Computed values

formula  space group  system  method  result
Sn2GeTe4  P-1  Bi substituting for Sn, 1 in 10  SOGGA  density of states N(E) averaged over approximately EF ± 0.4 eV 0.397 states/eV per atom
Sc₃Ru₂Ni  P4/mmm  iron incorporated on the nickel sublattice, 1 out of 4  r2SCAN+rVV10  density of states N(E) averaged over approximately EF ± 0.4 eV 0.478 states/eV per atom; spin polarization near the Fermi level -7.77 %; total spin magnetic moment of the cell 2.495 μB; maximum site-projected spin moment 2.841 μB
HfZrNb₂N₄  P3m1  tungsten incorporated on the niobium sublattice (site 1 of 2), 1 out of 8  HSE06  density of states N(E) averaged over approximately EF ± 0.4 eV 0.188 states/eV per atom
Zr3Ta2AlC2  P3m1  Cd substituting for Al, 1 in 4  r2SCAN+SOC  density of states N(E) averaged over approximately EF ± 0.4 eV 0.602 states/eV per atom